CaAl2As2 (P63/mmc), on the lattice of CaTl2As2 by PET-OMat-S (machine-learned potential) -> bulk modulus K 19 GPa
orthorhombic LuSi2Zr (Amm2, #38), in the YLuSi2 lattice by PET-OMat-S (machine-learned potential) -> bulk modulus K 75 GPa
tetragonal Fe2MnTa3 (P4/mmm, #123) by PET-OMat-S (machine-learned potential) -> bulk modulus K 214 GPa
tetragonal Cd2SSe3Zn2 (P-421m, #113) by SevenNet-0+D3(BJ) (machine-learned potential) -> bulk modulus K 59 GPa
monoclinic Li6N8NbPb4Ta (C2, #5) by PET-MAD-S 1.6 (machine-learned potential) -> bulk modulus K 49 GPa
tetragonal CaMgRb2Sb2 (P-4m2, #115) by DFT (r2SCAN) -> bulk modulus K 22 GPa
orthorhombic BeCu2S4Si (Ama2, #40) by PET-OMAD-S (machine-learned potential) -> bulk modulus K 92 GPa
orthorhombic Au6BiCd (Pmm2, #25) by DFT (PBEsol) -> bulk modulus K 126 GPa
tetragonal LuN2Zr (P4/mmm, #123) by PET-OMat-S (machine-learned potential) -> bulk modulus K 207 GPa
hexagonal NbNi7 (P-6m2, #187) by DFT (PBEsol) -> bulk modulus K 231 GPa
NbV5 (Cmmm) by DFT (PBEsol) -> bulk modulus K 190 GPa
orthorhombic Hf3Nb (Cmcm, #63) by PET-OMat-S (machine-learned potential) -> bulk modulus K 111 GPa